Calculated properties

Calculations on the (10-10) surface of hexagonal NZr [P63/mmc] (10.9 Å film) with PBEsol yield a vacuum work function of 3.4 eV. When NZr (Fm-3m) is measured, the work function is 3.9 eV. With PBEsol, we obtain for the (100) surface of TiCoNiSi2 [I-4m2] (3.6 Å film) a vacuum work function of 4.4 eV. With PBE, we obtain for the (100) surface of orthorhombic Co2NiSi2V [Pmn21] (5.4 Å film) a vacuum work function of 4.7 eV. Calculations on the (110) surface of cubic HfW [Pm-3m] (14.0 Å film) with r2SCAN yield a vacuum work function of 4.4 eV. With PBEsol, we obtain for the (010) surface of monoclinic MnRhS4 [P21/c] (8.2 Å film) a vacuum work function of 4.7 eV. Calculations on a sheet of TaWS4 with r2SCAN yield a vacuum work function of 6.0 eV. With revPBE, we obtain for the (010) surface of orthorhombic CdMgO4Zn2 [Amm2] (4.0 Å film) a vacuum work function of 5.5 eV. Calculations on the (100) surface of O2V(R) (9.1 Å film) with LDA yield a vacuum work function of 6.0 eV. In experiments on VO2 (P21/c), the work function is 4.81 eV. With LDA, we obtain for the (100) surface of FeB-type HfSi [Pnma] (10.2 Å film) a vacuum work function of 3.1 eV. With PBE, we obtain for the (10-10) surface of NiAs-type CrTe [P63/mmc] (3.5 Å film) a vacuum work function of 4.5 eV. With PBEsol, we obtain for the (11-20) surface of rhombohedral ordered In0.5Ga0.5Te [R-3m] (6.4 Å film) a vacuum work function of 4.4 eV. With PBE+D3(BJ), we obtain for a nanosheet of rhombohedral SbScSe2Te [R3m] (2 layers) (remark: doubtful) a vacuum work function of 3.8 eV. Calculations on a (001)-oriented film of AsIn (about 14 Å thick, with Bi for the outermost As) with MS2 yield a vacuum work function of 4.5 eV. With PBEsol, we obtain for the (110) surface of VCoSi [F-43m] (3.8 Å film) a vacuum work function of 4.4 eV. Calculations on the (001) surface of Cr [Im-3m] (9.8 Å film) with PBEsol (remark: doubtful) yield a vacuum work function of 3.8 eV. When Cr (Im-3m) is measured, the work function is 4.4 eV (photoelectric). Calculations on the (11-20) surface of rhombohedral CoPt [R-3m] (5.3 Å film) with PBEsol yield a vacuum work function of 4.8 eV. With r2SCAN, we obtain for the (100) surface of tetragonal AsBaFe2P [I4mm] (7.7 Å film) (remark: doubtful) a vacuum work function of 3.8 eV. Calculations on the (0001) surface of ScHf3 [P63/mmc] (7.6 Å film) with PW91 yield a vacuum work function of 4.1 eV. Calculations on a nanosheet of Se2Ta with PBE yield a vacuum work function of 5.4 eV. With r2SCAN+rVV10, we obtain for the (11-20) surface of rhombohedral C3Hf2NZr2 [R-3m] (4.9 Å film) a vacuum work function of 3.5 eV. With optB88-vdW, we obtain for the (0001) surface of hexagonal ReRu3 [P63/mmc] (4.3 Å film) a vacuum work function of 5.2 eV. Calculations on the (11-20) surface of Mo2N [R-3m] (4.4 Å film) with PBE yield a vacuum work function of 4.0 eV. Experimentally, Mo2N (phase not stated) has a work function of 5.33 eV. With PBE, we obtain for the (11-20) surface of rhombohedral CNTaTi [R3m] (4.6 Å film) a vacuum work function of 3.9 eV. With PW91, we obtain for the (100) surface of orthorhombic ordered Hf0.5Ti0.5Si [Pmn21] (9.2 Å film) a vacuum work function of 3.7 eV. With PBE, we obtain for the (010) surface of MoFeP [Pnma] (7.3 Å film) a vacuum work function of 4.6 eV. Calculations on the (101) surface of tetragonal CsMn2P2 [I4/mmm] (10.9 Å film) with revPBE yield a vacuum work function of 3.4 eV. With PBEsol, we obtain for the (100) surface of monoclinic SeTe [C2] (5.6 Å film) a vacuum work function of 5.4 eV. With PBE, we obtain for the (11-20) surface of rhombohedral LaNi2Si [R-3m] (6.0 Å film) a vacuum work function of 3.6 eV. Calculations on a neutral tellurium-on-scandium antisite (Te_Sc) in a sheet of GeSbScTe4 (28-atom cell) with vdW-DF (remark: doubtful) yield a vacuum work function of 5.0 eV. With r2SCAN+rVV10+SOC, we obtain for the (010) surface of orthorhombic B2NbTi [Amm2] (8.2 Å film) a vacuum work function of 4.0 eV. With PBEsol, we obtain for a neutral Bi vacancy in a sheet of BiSbTe3 (20-atom cell) (remark: doubtful) a vacuum work function of 5.3 eV. Calculations on the (100) surface of RuSeTe [Pmn21] (3.9 Å film) with RPBE yield a vacuum work function of 4.5 eV.